First-principles data

rVV10 run on VMoSe3Te (space group P3m1), on the lattice of TaMoSe3Te finished: minimum optical phonon frequency ω_min at the Γ point (imaginary modes negative) = 19.97 cm^-1
optPBE-vdW run on manganese aluminum (MnAl) (space group Pm-3m, #221), ε_biax = +1.6% in the (110) plane, all other strains zero finished: minimum optical phonon frequency ω_min at the Γ point (imaginary modes negative) = 299.5 cm^-1
HSE12 run on AcSCl (space group F-43m, #216) finished: minimum optical phonon frequency ω_min at the Γ point (imaginary modes negative) = 153.3 cm^-1
PET-MAD-S 1.6+D3(BJ) (machine-learned potential) run on Se2F (space group C2/m, #12) finished: minimum optical phonon frequency ω_min at the Γ point (imaginary modes negative) = 36.01 cm^-1